Simulation summary

* trigonal barium strontium niobium oxide (Ba3SrNb2O9) (P-3m1, no. 164), under uniaxial strain of +2.4% in the [11-20] direction, other dimensions fixed: r²SCAN strain energy per atom 4.884 meV/atom, uniaxial stress (+ tensile, − compressive) 4.483 GPa
* cubic iron nickel sulfide (FeNi3S4) (P-43m, no. 215), +3% (001) biaxial strain, out-of-plane dimension fixed: PBEsol strain energy per atom 10.98 meV/atom, average in-plane stress (σxx + σyy)/2 (tensile > 0) 3.780 GPa
* monoclinic zirconium titanium tungsten nitride (Zr2TiWN4) (C2/m, no. 12), (100) plane strained biaxially by -0.5%: PET-OMat-S (machine-learned potential) strain energy per atom 0.676 meV/atom, average in-plane stress (σxx + σyy)/2 (tensile > 0) -1.974 GPa
* triclinic intermetallic La4Pd3Rh (P-1, no. 2), +2% (001) biaxial strain, out-of-plane dimension fixed: MACE-MPA-0 (machine-learned potential) strain energy per atom 8.399 meV/atom, average in-plane stress (σxx + σyy)/2 (tensile > 0) 2.541 GPa
* Ni4Pt4Cu (I4/mmm), +1.5% biaxial strain in the (110) plane: EAM (force field) strain energy per atom 2.402 meV/atom, average in-plane stress (σxx + σyy)/2 (tensile > 0) 2.013 GPa
* CuAu-ordered Ga2PAs, (001) plane strained biaxially by -2%: GFN1-xTB (tight binding) strain energy per atom 5.914 meV/atom, average in-plane stress (σxx + σyy)/2 (tensile > 0) -2.103 GPa
* orthorhombic Sc3AsSeS (Imm2, no. 44), (001) plane strained biaxially by -1.5%: SevenNet-0 (machine-learned potential) strain energy per atom 3.400 meV/atom, average in-plane stress (σxx + σyy)/2 (tensile > 0) -1.865 GPa
* trigonal neodymium aluminum silicide (NdAlSi2) (P-3m1, no. 164), (0001) plane strained biaxially by +1.6%: MACE-MPA-0 (machine-learned potential) strain energy per atom 4.492 meV/atom, average in-plane stress (σxx + σyy)/2 (tensile > 0) 2.134 GPa
* Cd5S4Se (I4/m), -1% uniaxial strain along [001]: MACE-MPA-0 (machine-learned potential) strain energy per atom 0.578 meV/atom, uniaxial stress (+ tensile, − compressive) -0.868 GPa
* cubic intermetallic Pt7Ni (Fm-3m, no. 225), ε_[111] = -3%, uniaxial: HSEsol (remark: doubtful: the cells may be in different spin or electronic states, so their differences needn't come from the stated change) strain energy per atom -54.04 meV/atom, uniaxial stress (+ tensile, − compressive) -10.24 GPa
* tetragonal SrTiO3 (I4/mcm), -3% biaxial strain in the (001) plane: PBEsol strain energy per atom 23.46 meV/atom, average in-plane stress (σxx + σyy)/2 (tensile > 0) -10.63 GPa
* orthorhombic zirconium palladium silicide (ZrPdSi) (Pnma, no. 62), (001) plane strained biaxially by +3%: PBEsol strain energy per atom 27.43 meV/atom, average in-plane stress (σxx + σyy)/2 (tensile > 0) 8.678 GPa
* tetragonal hafnium zirconium oxide (Hf3ZrO8) (P-4m2, no. 115), (001) plane strained biaxially by -3%: SevenNet-l3i5 (machine-learned potential) strain energy per atom 35.25 meV/atom, average in-plane stress (σxx + σyy)/2 (tensile > 0) -16.79 GPa
* scheelite-type lutetium vanadate (I41/a, no. 88), under uniaxial strain of +2.4% in the [100] direction, other dimensions fixed: PBEsol strain energy per atom 4.762 meV/atom, uniaxial stress (+ tensile, − compressive) 6.077 GPa
* orthorhombic intermetallic Co5Ni3 (Cmmm, no. 65), ε_[100] = +1.5%, uniaxial: PET-OMat-S (machine-learned potential) strain energy per atom 1.018 meV/atom, uniaxial stress (+ tensile, − compressive) 2.069 GPa
* Ta2MnCuPt12 (I4/mmm), +0.5% biaxial strain in the (001) plane: PET-OMat-S (machine-learned potential) strain energy per atom 0.649 meV/atom, average in-plane stress (σxx + σyy)/2 (tensile > 0) 1.325 GPa
* tetragonal barium cobalt gold nitride (Ba2CoAuN) (P4/mmm, no. 123), (001) plane strained biaxially by +1%: PET-OMat-S (machine-learned potential) strain energy per atom 1.912 meV/atom, average in-plane stress (σxx + σyy)/2 (tensile > 0) 1.237 GPa
* GeSiO4 (I41md), -1.5% biaxial strain in the (001) plane: PBEsol strain energy per atom 5.487 meV/atom, average in-plane stress (σxx + σyy)/2 (tensile > 0) -6.980 GPa
* tetragonal intermetallic VMnPt4Al2 (P4mm, no. 99), applied [100]–[001] shear of +0.75%: PET-OMat-S (machine-learned potential) strain energy per atom 0.214 meV/atom, shear stress 0.600 GPa
* trigonal Ga8As3Sb5 (P3m1, no. 156), applied [11-20]–[1-100] shear of +2.25%: PBEsol strain energy per atom 1.442 meV/atom, shear stress 0.783 GPa
* monoclinic Cd4ZnHgSe5Te (Cm, no. 8), ε_[001] = +1.5%, uniaxial: PET-OMat-S (machine-learned potential) strain energy per atom 0.854 meV/atom, uniaxial stress (+ tensile, − compressive) 0.605 GPa
* hexagonal Sc3CuSiS7 (P63, no. 173), applied [1-100]–[11-20] shear of +1.12%: PBEsol strain energy per atom 0.305 meV/atom, shear stress 0.495 GPa
* copper(II) molybdate-III (P-1, no. 2), (001) plane strained biaxially by +2%: PBEsol (remark: doubtful) strain energy per atom 4.479 meV/atom, average in-plane stress (σxx + σyy)/2 (tensile > 0) 3.830 GPa
* trigonal iron silicide (Fe5Si) (P-3m1, no. 164), (0001) plane strained biaxially by -1%: r²SCAN+rVV10 (remark: doubtful) strain energy per atom 3.022 meV/atom, average in-plane stress (σxx + σyy)/2 (tensile > 0) -4.327 GPa
* tetragonal intermetallic Au4Cu3In (I4/mmm, no. 139), under uniaxial strain of +2.4% in the [100] direction, other dimensions fixed: r²SCAN (remark: doubtful) strain energy per atom 4.049 meV/atom
* hexagonal titanium aluminum nitride (Ti4AlN3) (P63/mmc, no. 194), (0001) plane strained biaxially by +2.4%: GFN1-xTB (tight binding) strain energy per atom 12.84 meV/atom, average in-plane stress (σxx + σyy)/2 (tensile > 0) 7.873 GPa
* orthorhombic Ga3AlPAs3 (Pmm2, no. 25), ε_[100] = -1.5%, uniaxial: PBEsol strain energy per atom 1.925 meV/atom, uniaxial stress (+ tensile, − compressive) -1.821 GPa
* trigonal Hf4SnS3Se7 (P3m1, no. 156), ε_[1-100] = -0.8%, uniaxial: PET-MAD-S 1.6+D3(BJ) (machine-learned potential) strain energy per atom 0.541 meV/atom, uniaxial stress (+ tensile, − compressive) -0.910 GPa
* monoclinic calcium bismuth niobium oxide (Ca2BiNbO6) (C2/m, no. 12), ε_[010] = -1%, uniaxial: SevenNet-0 (machine-learned potential) strain energy per atom 0.626 meV/atom, uniaxial stress (+ tensile, − compressive) -1.388 GPa
* L10 FeNi (P4/mmm, no. 123), ε_[001] = -2.4%, uniaxial: PET-OMat-S (machine-learned potential) strain energy per atom 3.194 meV/atom, uniaxial stress (+ tensile, − compressive) -3.691 GPa
* triclinic C9H9NO2 (P-1, no. 2), (001) plane strained biaxially by +2.4%: rVV10 strain energy per atom 0.765 meV/atom, average in-plane stress (σxx + σyy)/2 (tensile > 0) 0.538 GPa
* hexagonal Hf4C2AsSe (P-6m2, no. 187), (0001) plane strained biaxially by -0.75%: SevenNet-0 (machine-learned potential) strain energy per atom 1.348 meV/atom, average in-plane stress (σxx + σyy)/2 (tensile > 0) -1.812 GPa